Calculated properties

TaFe$_{2}$Si (Fm-3m, cubic) / DFT-r2SCAN / density: 10.73 g/cm³ / cohesive energy: 5.78 eV/atom / states at Fermi level: 0.26 per eV per atom
CsTaF6 (R-3) / r²SCAN+rVV10 / density: 5.18 g/cm³ / energy above competing phases: -62 meV/atom / cohesive energy: 5.37 eV/atom
Ge$_{5}$As$_{2}$S$_{8}$ (Cm, monoclinic), spin-unpolarized / r²SCAN+rVV10 / density: 3.88 g/cm³ / cohesive energy: 3.59 eV/atom
Pt$_{3}$ScCa$_{6}$ (P6$_{3}$mc, hexagonal) / DFT-PBE / density: 5.14 g/cm³ / energy above competing phases: 26 meV/atom / cohesive energy: 3.95 eV/atom / states at Fermi level: 0.53 per eV per atom
PtBe$_{2}$S$_{3}$ (P-4m2, tetragonal) / DFT-r2SCAN / density: 5.40 g/cm³ / energy above competing phases: 15 meV/atom / cohesive energy: 4.67 eV/atom
CeRhPt2 (P4/mmm) / DFT-r2SCAN / density: 15.20 g/cm³ / cohesive energy: 6.12 eV/atom / states at Fermi level: 0.81 per eV per atom
Al$_{8}$Os$_{2}$Re$_{3}$W$_{3}$ (P4mm, tetragonal) / DFT-r2SCAN / density: 12.27 g/cm³ / cohesive energy: 6.09 eV/atom / states at Fermi level: 0.33 per eV per atom
TcSc$_{2}$O$_{5}$ (C2/m, monoclinic) / DFT-r2SCAN / density: 4.75 g/cm³ / cohesive energy: 6.53 eV/atom
Al$_{8}$CuFe$_{4}$ (I4/mmm, tetragonal) / DFT-r2SCAN / density: 5.13 g/cm³ / energy above competing phases: 4 meV/atom / cohesive energy: 4.19 eV/atom / states at Fermi level: 0.13 per eV per atom
TaCsI$_{6}$ (P-31c, trigonal) / r²SCAN+rVV10 / density: 4.52 g/cm³ / energy above competing phases: 101 meV/atom / cohesive energy: 3.01 eV/atom
Al$_{2}$Fe$_{3}$Th (P6/mmm, hexagonal) / DFT-r2SCAN / density: 7.64 g/cm³ / cohesive energy: 4.72 eV/atom / states at Fermi level: 0.678 per eV per atom
NiRb$_{3}$O$_{3}$ (P4$_{2}$nm, tetragonal) / DFT-r2SCAN / density: 3.69 g/cm³ / energy above competing phases: 90 meV/atom / cohesive energy: 3.41 eV/atom
Fe$_{2}$KOF$_{5}$ (P4/mmm, tetragonal) / r²SCAN+U / density: 3.58 g/cm³ / energy above competing phases: 61 meV/atom
V$_{7}$Mn$_{3}$O$_{10}$ (P2/m, monoclinic) / r²SCAN+rVV10 / density: 5.69 g/cm³ / energy above competing phases: 99 meV/atom / cohesive energy: 5.83 eV/atom
LiB6C (C2/m) / DFT-r2SCAN / density: 2.40 g/cm³ / cohesive energy: 5.93 eV/atom / states at Fermi level: 0.083 per eV per atom
rhombohedral AlBiO$_{3}$ / DFT-r2SCAN / density: 8.49 g/cm³ / energy above competing phases: 52 meV/atom / cohesive energy: 5.13 eV/atom [observed: density 8.201 g/cm³ (perovskite, from unit-cell volume)]